Relaxed structures from a DFT study of N on Si's site near the interface of pseudomorphic Si0.75Ge0.25 on Si(001)

They can include metastable forms and reference structures, such as a clean host or a free molecule. Learned potentials proposed many of the starting structures, and made any amorphous part.

A periodic cell (Ge60NSi419, charge +1), relaxed in HSE06:
480
Lattice="12.174 12.174 0 -12.174 12.174 0 0 0 32.9198" pbc="T T T"
Si -0.611 1.856 0.689
Ge -1.831 5.475 0.711
Si 1.829 6.684 0.704
Si -6.704 7.928 0.702
Si 5.468 7.926 0.702
Ge -3.054 9.136 0.711
Ge 9.119 9.134 0.71
Ge 0.63 10.307 0.685
Si -7.904 11.567 0.712
Si 4.27 11.565 0.712
Si -4.259 12.774 0.682
Si 7.914 12.773 0.683
Si -0.61 14.028 0.687
Si -9.138 15.207 0.705
Si 3.038 15.205 0.707
Si -5.495 16.462 0.685
Si 6.68 16.463 0.685
Ge -1.831 17.647 0.711
Si 1.83 18.857 0.706
Ge 0.629 22.482 0.688
Ge 0.012 0.026 2.086
Si -1.205 3.633 2.105
Si 2.405 4.85 2.058
Si -6.066 6.112 2.052
Si 6.106 6.11 2.052
Si -2.422 7.31 2.12
Si 1.231 8.478 2.107
Si -7.317 9.74 2.086
Si 4.856 9.739 2.086
Si -3.704 10.98 2.086
Si 8.468 10.979 2.087
Ge 0.013 12.199 2.086
Si -8.516 13.391 2.078
Si 3.66 13.389 2.079
Ge -4.864 14.618 2.08
Ge 7.31 14.618 2.081
Si -1.203 15.805 2.104
Si 2.406 17.023 2.058
Si -2.423 19.483 2.119
Si 1.231 20.652 2.107
Ge 4.248 5.497 3.438
Si -4.262 6.712 3.439
Ge 4.25 17.671 3.438
Si -4.264 18.884 3.437
Si -3.01 3.03 3.479
Si 0.602 4.276 3.461
Si -0.592 7.894 3.479
Si -9.134 9.137 3.466
Si 3.04 9.136 3.468
Si -5.505 10.354 3.462
Si 6.667 10.353 3.464
Ge -1.869 11.569 3.499
Ge 10.303 11.57 3.499
Si -10.31 12.786 3.469
Si 1.866 12.785 3.469
Si -6.705 13.971 3.462
Si 5.469 13.97 3.463
Si -3.01 15.203 3.478
Si 0.604 16.448 3.461
Si -0.592 20.067 3.477
Si 3.609 7.319 4.845
Si -4.877 8.519 4.793
Si 7.293 8.515 4.793
Si -1.199 9.71 4.833
Si -9.707 10.976 4.825
Si 2.468 10.976 4.828
Si -6.086 12.178 4.842
Si 6.087 12.178 4.844
Si 3.611 19.494 4.842
Si -1.201 21.882 4.83
Ge 1.206 2.436 4.875
Ge -3.64 4.879 4.859
Si 0.004 6.076 4.862
Si -2.454 13.419 4.9
Si 9.718 13.42 4.9
Ge 1.212 14.608 4.875
Ge -7.306 15.8 4.881
Ge 4.87 15.799 4.882
Ge -3.641 17.053 4.857
Si 0.006 18.251 4.859
Si 1.822 6.68 6.232
Ge -6.693 7.883 6.209
Ge 5.478 7.88 6.215
Ge -3.038 9.082 6.213
Ge 0.621 10.371 6.23
Si -7.913 11.618 6.204
Si 4.261 11.619 6.209
Si -4.288 12.816 6.23
Si 7.885 12.818 6.231
Si 1.823 18.856 6.229
Ge -3.04 21.253 6.206
Ge 0.62 22.544 6.226
Si -0.645 1.828 6.282
Si 3.029 3.049 6.292
Si -1.79 5.463 6.262
Si -0.64 14.001 6.279
Si 3.034 15.222 6.296
Si -5.466 16.426 6.271
Si 6.709 16.425 6.272
Si -1.789 17.638 6.257
Si 2.426 4.875 7.634
Si -2.452 7.247 7.629
Si 1.208 8.498 7.588
Ge -7.29 9.788 7.604
Ge 4.882 9.787 7.608
Ge -3.63 10.982 7.628
Ge 8.54 10.976 7.62
Si -8.519 13.399 7.626
Si 3.662 13.4 7.637
Si -4.871 14.614 7.63
Si 7.303 14.614 7.635
Si -1.215 15.826 7.647
Si 2.43 17.052 7.631
Si -6.098 18.22 7.64
Si 6.08 18.225 7.633
Si -2.453 19.42 7.624
Si 1.208 20.672 7.586
Si -0.002 0.03 7.651
Si -1.221 3.651 7.657
Si 0.002 12.207 7.654
Si 0.613 4.263 9.016
Si 4.256 5.434 9.007
Si -4.272 6.645 8.985
Ge -0.619 7.917 9.013
Ge 3.004 9.144 9.01
Si -5.463 10.355 9.012
Si 6.713 10.357 9.012
Si -1.791 11.586 9.044
Si 10.376 11.577 9.034
Si -10.341 12.804 8.998
Si 1.835 12.809 9.005
Si -6.699 14.028 8.989
Si 5.484 14.028 9.004
Si -3.048 15.206 9.005
Si 9.119 15.205 9.021
Si 0.614 16.442 9.01
Si 4.262 17.616 8.998
Si -4.27 18.821 8.985
Ge -0.62 20.091 9.009
Ge 3.006 21.317 9.006
Si 1.255 2.448 10.375
Si -3.704 4.847 10.379
Si 0.026 6.076 10.396
Ge 3.656 7.266 10.419
Ge -4.858 8.5 10.388
Ge 7.315 8.504 10.387
Si -1.218 9.766 10.424
Si -9.798 10.986 10.381
Si 2.376 10.989 10.384
Ge -6.055 12.203 10.387
Ge 6.133 12.197 10.404
Si -2.433 13.402 10.391
Si 9.732 13.383 10.387
Si 1.255 14.636 10.375
Si -7.317 15.804 10.405
Si 4.865 15.822 10.401
Si -3.691 17.015 10.363
Si 0.025 18.252 10.393
Ge 3.659 19.441 10.417
Si -1.221 21.937 10.421
Ge -1.857 5.508 11.745
Ge -1.856 17.684 11.744
Ge -0.581 1.789 11.765
Si 1.807 6.67 11.808
Si -6.676 7.868 11.808
Si 5.497 7.873 11.805
Si -3.035 9.16 11.789
Si 9.138 9.166 11.791
Si 0.609 10.346 11.784
Ge -7.955 11.578 11.773
Ge 4.222 11.582 11.774
Si -4.219 12.805 11.798
Si 7.972 12.793 11.827
Ge -0.574 13.997 11.781
Si -9.138 15.204 11.794
Si 3.043 15.237 11.779
Si -5.49 16.428 11.761
Si 6.669 16.44 11.79
Si 1.807 18.848 11.802
Si 0.609 22.514 11.778
Si 1.24 8.525 13.138
Si -4.851 14.629 13.134
Si 7.322 14.629 13.145
Si -2.488 19.512 13.143
Si 1.24 20.699 13.132
Ge -1.218 3.657 13.187
Si 2.447 4.857 13.163
Si -2.48 7.336 13.151
Ge -7.288 9.712 13.188
Ge 4.881 9.715 13.194
Si -3.641 10.973 13.16
Si 8.562 10.957 13.204
Si 0.011 12.14 13.178
Si -8.578 13.38 13.196
Si 3.608 13.42 13.159
Ge -1.206 15.872 13.226
Si 2.444 17.052 13.172
Si -6.083 18.234 13.164
Si 6.064 18.249 13.207
Si 0.016 24.295 13.185
Si 0.648 4.247 14.535
Si 4.262 5.479 14.536
Si -4.269 6.696 14.54
Ge -0.622 7.94 14.523
Si -1.82 11.554 14.528
Si 1.827 12.757 14.531
Ge -6.697 14.005 14.537
Ge 5.469 14.014 14.54
Si -4.276 18.879 14.532
Ge -0.628 20.119 14.506
Si 3.019 9.111 14.566
Si -5.437 10.356 14.556
Si 6.732 10.366 14.565
Si 10.406 11.528 14.586
Si -10.369 12.694 14.586
Si -3.085 15.249 14.551
Si 9.097 15.24 14.552
Si 0.672 16.481 14.589
Si 4.213 17.679 14.594
Si 3.024 21.279 14.554
Ge 1.235 2.404 15.933
Si -3.658 4.881 15.92
Ge 0.023 6.063 15.94
Si 3.661 7.298 15.915
Si -4.858 8.52 15.905
Si 7.309 8.527 15.906
Si -1.233 9.768 15.933
Si 2.427 10.951 15.912
Si -6.086 12.149 15.924
Si 6.079 12.161 15.934
Ge -2.462 13.392 15.918
Ge 9.724 13.384 15.925
Ge 1.225 14.602 15.935
Si -7.299 15.859 15.93
Si 4.862 15.869 15.938
Si -3.668 17.067 15.91
Si -9.754 10.857 15.985
Ge 0.029 18.329 16.009
Si 3.596 19.527 15.992
Si -1.169 21.884 16.008
Si -0.589 1.749 17.32
Si -1.836 5.427 17.303
Si 1.869 6.702 17.314
Si -6.689 7.917 17.265
Si 5.484 7.936 17.271
Si -3.047 9.112 17.285
Si 9.126 9.131 17.279
Si 0.601 10.358 17.282
Si -7.919 11.555 17.271
Si 4.237 11.592 17.28
Si -4.301 12.762 17.311
Si 7.878 12.769 17.312
Si -0.625 14.002 17.323
Si -9.091 15.227 17.307
Si 3.046 15.307 17.308
Si 6.696 16.45 17.286
Si -5.474 16.457 17.285
Si -1.854 17.638 17.296
Si 1.766 19.143 17.507
Si 0.697 22.264 17.481
Si -6.091 6.097 18.644
Si -2.429 7.281 18.644
Si 1.222 8.532 18.645
Si -7.411 9.699 18.612
Si 4.86 9.76 18.639
Si -8.512 13.383 18.644
Si 3.634 13.438 18.648
Si -4.878 14.616 18.643
Si 7.296 14.616 18.649
Si -6.036 18.299 18.64
Si -2.331 19.515 18.617
Si -1.2 3.601 18.666
Si 2.469 4.875 18.665
Si -3.712 10.919 18.651
Si 8.517 10.948 18.654
Si -0.025 12.165 18.658
Si -1.229 15.83 18.664
Si 2.405 17.151 18.69
N 1.225 20.703 18.651
Si 0.035 24.241 18.683
Si -0.341 20.176 19.807
Si 2.78 21.219 19.81
Si 0.624 4.264 20.008
Si 4.306 5.497 20.011
Si -4.264 6.696 20.004
Si -0.606 7.909 20
Si 3.045 9.14 20.007
Si -5.563 10.313 20.008
Si 6.69 10.348 20.007
Si -1.867 11.545 20.005
Si 10.343 11.566 20.012
Si -10.344 12.79 20.008
Si 1.813 12.787 20.003
Si -6.695 14 20.009
Si 5.472 14.003 20.009
Si -3.054 15.213 20.011
Si 9.127 15.211 20.012
Si 0.607 16.434 20.014
Si 4.268 17.652 20.017
Si -4.184 18.904 20.005
Si -9.795 10.903 21.288
Si 0.058 18.321 21.29
Si 3.571 19.491 21.292
Si -1.138 21.901 21.289
Si 1.219 2.44 21.369
Si -3.654 4.869 21.363
Si 0.004 6.088 21.364
Si 3.662 7.313 21.364
Si -4.889 8.516 21.361
Si 7.316 8.526 21.361
Si -1.229 9.731 21.362
Si 2.434 10.964 21.364
Si -6.1 12.163 21.357
Si 6.086 12.175 21.365
Si -2.449 13.382 21.363
Si 9.737 13.392 21.373
Si 1.214 14.606 21.369
Si -7.294 15.832 21.365
Si 4.867 15.822 21.374
Si -3.643 17.055 21.356
Si -0.609 1.832 22.726
Si 3.048 3.047 22.72
Si -1.827 5.48 22.721
Si 1.832 6.698 22.721
Si -6.75 7.934 22.672
Si 5.489 7.914 22.724
Si -3.058 9.129 22.721
Si 0.601 10.35 22.717
Si -7.94 11.517 22.668
Si 4.26 11.567 22.725
Si -4.272 12.771 22.722
Si 7.913 12.779 22.724
Si -0.618 13.999 22.718
Si 3.039 15.215 22.728
Si -5.469 16.441 22.722
Si 6.694 16.434 22.724
Si -1.801 17.704 22.666
Si 1.826 18.868 22.73
Si -2.993 21.282 22.67
Si 0.607 22.528 22.726
Si 8.556 10.942 24.05
Si -8.538 13.363 24.043
Si -1.204 15.857 24.043
Si 6.051 18.273 24.048
Si -0.002 0.007 24.085
Si -1.22 3.657 24.085
Si 2.435 4.87 24.082
Si 6.089 6.087 24.083
Si -2.444 7.304 24.079
Si 1.216 8.524 24.078
Si -7.317 9.736 24.071
Si 4.877 9.74 24.079
Si -3.656 10.954 24.085
Si -0.004 12.176 24.081
Si 3.651 13.39 24.086
Si -4.869 14.606 24.073
Si 7.304 14.607 24.084
Si 2.432 17.039 24.086
Si -2.424 19.482 24.071
Si 1.216 20.699 24.082
Si -3.046 3.044 25.443
Si 0.608 4.265 25.443
Si 4.261 5.476 25.44
Si -4.285 6.702 25.419
Si -0.614 7.916 25.438
Si -9.134 9.132 25.442
Si 3.046 9.131 25.437
Si -5.487 10.345 25.434
Si 6.719 10.338 25.42
Si -1.828 11.568 25.443
Si 10.35 11.566 25.443
Si -10.347 12.784 25.438
Si 1.823 12.783 25.442
Si -6.707 13.982 25.414
Si 5.479 13.997 25.442
Si -3.035 15.233 25.415
Si 0.604 16.438 25.439
Si 4.256 17.653 25.44
Si -4.254 18.869 25.433
Si -0.608 20.089 25.443
Si 1.218 2.438 26.8
Si -3.67 4.874 26.79
Si -0.005 6.091 26.802
Si 3.651 7.304 26.796
Si -4.875 8.52 26.795
Si 7.312 8.519 26.795
Si -1.218 9.741 26.802
Si -9.74 10.96 26.801
Si 2.437 10.957 26.799
Si -6.093 12.172 26.793
Si 6.099 12.165 26.789
Si -2.43 13.406 26.79
Si 9.738 13.393 26.805
Si 1.215 14.612 26.8
Si -7.311 15.811 26.784
Si 4.869 15.825 26.799
Si -3.652 17.041 26.794
Si -0.003 18.262 26.804
Si 3.648 19.479 26.799
Si -1.216 21.915 26.804
Si -4.264 12.789 28.148
Si -5.485 16.424 28.149
Si -0.607 1.829 28.163
Si 3.045 3.044 28.16
Si -1.839 5.479 28.153
Si 1.825 6.699 28.159
Si -6.698 7.91 28.157
Si 5.481 7.909 28.151
Si -3.048 9.133 28.158
Si 9.131 9.132 28.164
Si 0.611 10.349 28.16
Si -7.915 11.568 28.163
Si 4.267 11.562 28.155
Si 7.911 12.781 28.162
Si -0.608 14.005 28.164
Si 3.044 15.22 28.16
Si 6.689 16.433 28.163
Si -1.831 17.647 28.161
Si 1.825 18.872 28.163
Si 0.611 22.524 28.163
Si 0.004 0.003 29.523
Si -1.223 3.656 29.524
Si 2.436 4.873 29.518
Si 6.078 6.078 29.511
Si -2.444 7.303 29.516
Si 1.221 8.525 29.522
Si -7.302 9.736 29.515
Si 4.875 9.733 29.512
Si -3.654 10.965 29.516
Si 8.521 10.959 29.526
Si 0.005 12.176 29.519
Si -8.523 13.396 29.526
Si 3.656 13.392 29.519
Si -4.876 14.605 29.52
Si 7.298 14.605 29.525
Si -1.218 15.827 29.531
Si 2.436 17.046 29.522
Si 6.077 18.258 29.521
Si -2.441 19.473 29.519
Si 1.221 20.699 29.524
Si 0.613 4.266 30.88
Si 4.256 5.48 30.889
Si -4.273 6.698 30.877
Si -0.612 7.908 30.869
Si -9.12 9.126 30.884
Si 3.055 9.125 30.881
Si 6.691 10.348 30.881
Si -5.482 10.353 30.878
Si -1.824 11.574 30.875
Si 10.351 11.574 30.88
Si -10.346 12.784 30.888
Si 1.831 12.782 30.883
Si -6.7 14.002 30.894
Si 5.473 14.001 30.895
Si -3.052 15.212 30.884
Si 9.123 15.213 30.885
Si 0.616 16.438 30.886
Si 4.255 17.654 30.893
Si -4.275 18.867 30.873
Si -0.611 20.081 30.872
Si 1.217 2.44 32.247
Si -3.68 4.867 32.231
Si 0.018 6.098 32.238
Si -4.9 8.518 32.234
Si 7.272 8.512 32.234
Si -1.222 9.736 32.212
Si -9.699 10.961 32.235
Si 2.476 10.96 32.233
Si 1.222 14.61 32.247
Si -3.681 17.039 32.231
Si 0.02 18.271 32.241
Si -1.222 21.909 32.215
Si 3.65 7.304 32.26
Si -6.088 12.172 32.252
Si 6.085 12.17 32.252
Si -2.432 13.392 32.252
Si 9.742 13.393 32.254
Si -7.318 15.828 32.257
Si 4.856 15.827 32.259
Si 3.65 19.479 32.263

A periodic cell (Ge60NSi419, net moment 1 μB), relaxed in HSE06:
480
Lattice="12.174 12.174 0 -12.174 12.174 0 0 0 32.9198" pbc="T T T"
Si -0.609 1.854 0.69
Ge -1.829 5.474 0.712
Si 1.831 6.682 0.704
Si -6.704 7.927 0.703
Si 5.469 7.925 0.702
Ge -3.053 9.134 0.711
Ge 9.12 9.132 0.71
Ge 0.631 10.306 0.686
Si -7.903 11.565 0.713
Si 4.271 11.564 0.712
Si -4.259 12.772 0.683
Si 7.916 12.772 0.684
Si -0.609 14.026 0.686
Si -9.136 15.205 0.707
Si 3.038 15.203 0.707
Si -5.495 16.461 0.685
Si 6.68 16.461 0.686
Ge -1.831 17.646 0.71
Si 1.83 18.856 0.705
Ge 0.63 22.48 0.688
Ge 0.013 0.025 2.087
Si -1.204 3.632 2.106
Si 2.406 4.849 2.058
Si -6.067 6.111 2.052
Si 6.107 6.11 2.051
Si -2.422 7.31 2.12
Si 1.232 8.478 2.107
Si -7.317 9.739 2.086
Si 4.857 9.738 2.086
Si -3.704 10.98 2.087
Si 8.47 10.979 2.086
Ge 0.013 12.199 2.086
Si -8.515 13.39 2.08
Si 3.66 13.389 2.078
Ge -4.863 14.617 2.081
Ge 7.31 14.618 2.081
Si -1.204 15.805 2.102
Si 2.406 17.023 2.057
Si -2.422 19.482 2.119
Si 1.231 20.651 2.107
Ge 4.248 5.499 3.438
Si -4.263 6.716 3.438
Ge 4.247 17.674 3.437
Si -4.263 18.886 3.437
Si -3.011 3.033 3.479
Si 0.602 4.279 3.462
Si -0.592 7.897 3.479
Si -9.135 9.139 3.467
Si 3.039 9.14 3.467
Si -5.505 10.357 3.463
Si 6.668 10.357 3.462
Ge -1.869 11.572 3.499
Ge 10.303 11.572 3.5
Si -10.31 12.788 3.47
Si 1.864 12.788 3.468
Si -6.705 13.972 3.463
Si 5.468 13.973 3.462
Si -3.009 15.205 3.478
Si 0.601 16.452 3.459
Si -0.593 20.069 3.477
Si 3.61 7.324 4.842
Si -4.878 8.523 4.794
Si 7.295 8.521 4.789
Si -1.2 9.713 4.833
Si -9.707 10.979 4.827
Si 2.467 10.98 4.827
Si -6.086 12.18 4.843
Si 6.086 12.182 4.843
Si 3.609 19.498 4.843
Si -1.201 21.885 4.831
Ge 1.206 2.44 4.876
Ge -3.644 4.884 4.857
Si 0.003 6.082 4.86
Si -2.455 13.422 4.901
Si 9.716 13.424 4.9
Ge 1.207 14.613 4.872
Ge -7.305 15.803 4.881
Ge 4.866 15.804 4.88
Ge -3.641 17.055 4.857
Si 0.004 18.254 4.859
Si 1.821 6.69 6.228
Ge -6.696 7.89 6.209
Ge 5.48 7.891 6.208
Ge -3.04 9.089 6.213
Ge 0.619 10.379 6.231
Si -7.914 11.623 6.205
Si 4.259 11.627 6.207
Si -4.289 12.821 6.231
Si 7.881 12.825 6.23
Si 1.82 18.863 6.229
Ge -3.041 21.258 6.207
Ge 0.618 22.55 6.228
Si -0.648 1.836 6.282
Si 3.028 3.056 6.292
Si -1.794 5.473 6.258
Si -0.642 14.007 6.28
Si 3.025 15.232 6.29
Si -5.466 16.431 6.271
Si 6.703 16.435 6.269
Si -1.791 17.643 6.258
Si 2.427 4.888 7.628
Si -2.457 7.254 7.629
Si 1.206 8.506 7.588
Ge -7.293 9.794 7.606
Ge 4.881 9.795 7.604
Ge -3.632 10.988 7.631
Ge 8.537 10.984 7.619
Si -8.519 13.406 7.626
Si 3.649 13.411 7.628
Si -4.87 14.619 7.631
Si 7.294 14.625 7.629
Si -1.217 15.833 7.65
Si 2.424 17.06 7.631
Si -6.092 18.233 7.63
Si 6.074 18.233 7.633
Si -2.453 19.426 7.626
Si 1.206 20.679 7.588
Si -0.004 0.038 7.65
Si -1.227 3.663 7.651
Si -0.001 12.214 7.657
Si 0.609 4.281 9.005
Si 4.261 5.457 8.992
Si -4.278 6.657 8.986
Ge -0.623 7.928 9.011
Ge 3.003 9.156 9.008
Si -5.466 10.363 9.014
Si 6.709 10.364 9.01
Si -1.795 11.597 9.047
Si 10.372 11.587 9.033
Si -10.343 12.815 8.996
Si 1.83 12.822 9.007
Si -6.699 14.036 8.989
Si 5.465 14.047 8.99
Si -3.049 15.214 9.01
Si 9.108 15.223 9.011
Si 0.611 16.452 9.014
Si 4.254 17.629 8.999
Si -4.27 18.828 8.986
Ge -0.621 20.099 9.013
Ge 3.002 21.327 9.009
Si 1.252 2.47 10.359
Si -3.714 4.86 10.38
Si 0.021 6.088 10.393
Ge 3.657 7.279 10.415
Ge -4.867 8.509 10.393
Ge 7.316 8.511 10.388
Si -1.224 9.775 10.425
Si -9.802 10.998 10.382
Si 2.372 10.999 10.384
Ge -6.059 12.209 10.392
Ge 6.105 12.216 10.378
Si -2.434 13.412 10.398
Si 9.721 13.402 10.37
Si 1.252 14.647 10.38
Si -7.305 15.834 10.383
Si 4.853 15.836 10.401
Si -3.688 17.025 10.369
Si 0.025 18.261 10.399
Ge 3.651 19.452 10.422
Si -1.224 21.948 10.421
Ge -0.59 1.816 11.741
Ge -1.864 5.523 11.742
Si 3.045 3.078 11.754
Si 1.804 6.688 11.8
Si -6.688 7.883 11.816
Si 5.498 7.882 11.806
Si -3.042 9.172 11.791
Si 9.137 9.174 11.793
Si 0.604 10.358 11.782
Ge -7.96 11.587 11.777
Ge 4.217 11.591 11.775
Si -4.222 12.814 11.802
Si 7.935 12.826 11.785
Ge -0.576 14.013 11.791
Si 3.036 15.253 11.788
Si -5.489 16.438 11.764
Si 6.653 16.462 11.791
Ge -1.854 17.696 11.755
Si 1.803 18.86 11.813
Si 0.605 22.528 11.778
Si 1.235 8.538 13.135
Si 8.51 10.996 13.144
Si -8.562 13.443 13.14
Si -4.851 14.638 13.141
Si 7.307 14.648 13.134
Si 1.234 20.712 13.141
Ge -1.224 3.674 13.181
Si 2.447 4.881 13.153
Si -2.489 7.348 13.152
Ge -7.309 9.716 13.207
Ge 4.879 9.722 13.197
Si -3.65 10.981 13.165
Si 0.007 12.149 13.179
Si 3.604 13.429 13.161
Ge -1.196 15.887 13.243
Si 2.439 17.065 13.189
Si -6.078 18.244 13.168
Si 6.043 18.264 13.219
Si -2.474 19.525 13.159
Si 0.005 24.329 13.156
Si -3.094 3.093 14.54
Si 0.645 4.277 14.523
Si 4.263 5.487 14.534
Si -4.283 6.714 14.54
Ge -0.629 7.958 14.519
Si -1.826 11.564 14.53
Si 10.333 11.594 14.492
Si -10.352 12.787 14.498
Si 1.823 12.764 14.533
Ge -6.701 14.01 14.538
Ge 5.467 14.024 14.539
Si -4.268 18.885 14.537
Ge -0.618 20.137 14.537
Si 3.016 9.116 14.565
Si -5.449 10.365 14.561
Si 6.735 10.371 14.563
Si -3.082 15.258 14.556
Si 0.671 16.514 14.62
Si 4.194 17.706 14.623
Si 3.001 21.29 14.584
Ge 1.231 2.44 15.916
Si -3.671 4.902 15.916
Ge 0.019 6.085 15.935
Si 3.665 7.303 15.915
Si -4.872 8.53 15.913
Si 7.328 8.533 15.915
Si -1.239 9.78 15.936
Si -9.749 10.987 15.871
Si 2.425 10.954 15.913
Si -6.106 12.149 15.937
Si 6.08 12.166 15.932
Ge -2.466 13.398 15.925
Ge 9.707 13.416 15.907
Ge 1.225 14.608 15.941
Si -7.299 15.866 15.93
Si 4.858 15.873 15.943
Si -3.659 17.073 15.918
Si -1.256 21.988 15.889
Ge 0.065 18.359 16.072
Si 3.554 19.532 16.053
Si 0.55 22.693 17.16
Si -0.628 1.867 17.299
Si -1.855 5.482 17.296
Si 1.871 6.704 17.312
Si -6.697 7.917 17.275
Si 5.498 7.926 17.269
Si -3.06 9.134 17.286
Si 0.601 10.358 17.284
Si -7.948 11.541 17.275
Si 4.248 11.565 17.28
Si -4.311 12.766 17.312
Si 7.881 12.771 17.308
Si -0.624 14.001 17.329
Si -9.093 15.231 17.303
Si 3.067 15.245 17.32
Si -5.469 16.456 17.285
Si 6.693 16.451 17.29
Si -1.844 17.64 17.303
Si -3.015 21.308 17.28
Si 1.795 19.066 17.659
Si -0.015 0.045 18.636
Si -2.442 7.313 18.648
Si 1.224 8.531 18.646
Si -7.47 9.666 18.633
Si 4.873 9.741 18.64
Si 8.528 10.946 18.648
Si -8.519 13.379 18.639
Si -4.88 14.616 18.647
Si 7.298 14.613 18.649
Si -6.015 18.296 18.645
Si -2.258 19.522 18.635
Si -1.224 3.678 18.66
Si 2.474 4.877 18.664
Si -3.732 10.925 18.659
Si -0.028 12.16 18.663
Si 3.649 13.392 18.656
Si -1.22 15.826 18.674
Si 2.439 17.05 18.704
Si 6.077 18.266 18.654
N 1.379 20.248 18.996
Si -0.23 20.059 19.865
Si 2.77 21.061 19.873
Si 0.627 4.261 20.005
Si 4.317 5.492 20.008
Si -4.266 6.691 20.009
Si -0.605 7.906 20.001
Si 3.053 9.128 20.007
Si -5.595 10.297 19.998
Si 6.705 10.334 20.005
Si -1.875 11.538 20.006
Si 10.368 11.547 19.994
Si -10.352 12.763 19.99
Si 1.817 12.764 20.01
Si -6.7 13.99 20.006
Si 5.483 13.982 20.015
Si -3.05 15.206 20.014
Si 9.132 15.206 20.011
Si 0.618 16.4 20.039
Si 4.28 17.619 20.042
Si -4.144 18.905 19.991
Si -9.803 10.841 21.254
Si -1.09 21.855 21.253
Si 1.224 2.419 21.356
Si -3.651 4.86 21.367
Si 0.01 6.082 21.365
Si 3.671 7.302 21.364
Si -4.892 8.51 21.366
Si 7.338 8.513 21.357
Si -1.226 9.726 21.365
Si 2.441 10.945 21.37
Si -6.109 12.149 21.354
Si 6.1 12.156 21.367
Si -2.45 13.372 21.367
Si 9.75 13.371 21.361
Si 1.217 14.574 21.385
Si -7.294 15.821 21.363
Si 4.884 15.794 21.388
Si -3.636 17.048 21.358
Si 0.039 18.248 21.363
Si 3.634 19.445 21.369
Si -7.96 11.491 22.647
Si -2.957 21.269 22.647
Si -0.602 1.818 22.72
Si -1.821 5.471 22.721
Si 1.84 6.688 22.721
Si -6.711 7.899 22.721
Si 5.504 7.904 22.718
Si -3.056 9.12 22.72
Si 0.607 10.336 22.722
Si 4.27 11.553 22.726
Si -4.278 12.758 22.718
Si 7.93 12.762 22.722
Si -0.618 13.975 22.73
Si -9.127 15.206 22.713
Si 3.046 15.195 22.737
Si -5.466 16.431 22.716
Si 6.708 16.414 22.737
Si -1.808 17.65 22.71
Si 0.614 22.512 22.723
Si 1.84 18.831 22.754
Si 8.575 10.919 24.039
Si -8.539 13.341 24.031
Si -1.213 3.643 24.081
Si 2.439 4.856 24.078
Si -2.438 7.294 24.08
Si 1.222 8.512 24.081
Si -7.314 9.725 24.071
Si 4.887 9.726 24.078
Si -3.655 10.944 24.085
Si -0.001 12.156 24.09
Si 3.66 13.373 24.092
Si -4.87 14.594 24.07
Si 7.319 14.586 24.089
Si -1.21 15.817 24.075
Si 2.442 17.012 24.109
Si 6.08 18.244 24.082
Si -6.08 18.25 24.08
Si -2.417 19.468 24.069
Si 1.223 20.679 24.081
Si 0.005 24.34 24.08
Si 0.612 4.254 25.441
Si 4.265 5.466 25.436
Si -4.264 6.684 25.44
Si -0.609 7.905 25.44
Si 3.054 9.121 25.436
Si -5.487 10.336 25.435
Si 6.733 10.326 25.414
Si -1.829 11.553 25.448
Si 10.359 11.553 25.44
Si -10.344 12.773 25.434
Si 1.828 12.769 25.447
Si -6.71 13.968 25.405
Si 5.489 13.983 25.446
Si -3.042 15.205 25.432
Si 9.14 15.204 25.447
Si -4.248 18.861 25.431
Si -0.602 20.075 25.443
Si 3.043 21.293 25.442
Si 0.607 16.416 25.454
Si 4.268 17.633 25.455
Si 1.223 2.426 26.798
Si -3.653 4.857 26.802
Si 0 6.079 26.802
Si 3.656 7.293 26.795
Si -4.872 8.512 26.797
Si 7.317 8.509 26.794
Si -1.216 9.728 26.805
Si -9.736 10.949 26.799
Si 2.443 10.944 26.801
Si 6.109 12.15 26.788
Si -6.091 12.164 26.793
Si -2.432 13.385 26.803
Si 9.747 13.378 26.806
Si 1.22 14.594 26.812
Si -7.309 15.799 26.779
Si 4.879 15.807 26.809
Si -3.65 17.03 26.793
Si 0.001 18.249 26.806
Si 3.654 19.467 26.802
Si -1.21 21.902 26.803
Si 5.485 7.901 28.15
Si -5.484 16.416 28.146
Si -0.601 1.819 28.164
Si -1.828 5.467 28.162
Si 1.83 6.691 28.159
Si -6.694 7.901 28.159
Si -3.046 9.124 28.162
Si 0.615 10.339 28.161
Si -7.914 11.56 28.162
Si 4.275 11.552 28.154
Si -4.266 12.776 28.156
Si 7.917 12.771 28.163
Si -0.607 13.992 28.17
Si -9.126 15.21 28.158
Si 3.05 15.207 28.166
Si 6.699 16.421 28.17
Si -1.829 17.638 28.162
Si 1.829 18.862 28.164
Si -3.038 21.297 28.163
Si 0.615 22.515 28.162
Si -1.215 3.645 29.529
Si 2.439 4.865 29.518
Si -2.441 7.294 29.518
Si 1.224 8.516 29.522
Si -7.3 9.729 29.515
Si 4.878 9.724 29.513
Si -3.653 10.954 29.521
Si 8.526 10.95 29.526
Si -12.164 12.168 29.523
Si 0.008 12.165 29.523
Si -8.52 13.388 29.525
Si 3.662 13.381 29.523
Si -4.875 14.599 29.521
Si 7.305 14.594 29.529
Si -1.216 15.819 29.532
Si 2.44 17.038 29.523
Si -6.095 18.244 29.51
Si 6.081 18.25 29.523
Si -2.439 19.465 29.518
Si 1.224 20.691 29.524
Si 0.618 4.26 30.884
Si 4.258 5.475 30.889
Si -4.271 6.691 30.879
Si -0.61 7.903 30.87
Si -9.118 9.121 30.884
Si 3.058 9.119 30.881
Si -5.482 10.346 30.881
Si 6.694 10.343 30.881
Si -1.823 11.567 30.878
Si 10.355 11.568 30.881
Si -10.343 12.779 30.889
Si 1.834 12.775 30.885
Si -6.699 13.998 30.894
Si 5.478 13.995 30.897
Si -3.051 15.207 30.884
Si 9.128 15.207 30.888
Si 0.618 16.432 30.886
Si 4.258 17.649 30.895
Si -4.273 18.861 30.872
Si -0.609 20.076 30.871
Si 1.222 2.434 32.249
Si -3.678 4.862 32.233
Si 0.021 6.093 32.239
Si -4.899 8.512 32.236
Si 7.274 8.508 32.234
Si -1.221 9.73 32.214
Si -9.697 10.957 32.236
Si 2.478 10.955 32.234
Si 1.224 14.605 32.247
Si -3.68 17.035 32.23
Si 0.021 18.267 32.24
Si -1.219 21.904 32.215
Si 3.652 7.299 32.26
Si -6.087 12.168 32.253
Si 6.089 12.165 32.254
Si -2.431 13.388 32.252
Si 9.746 13.387 32.256
Si -7.317 15.824 32.257
Si 4.858 15.823 32.259
Si 3.651 19.475 32.263
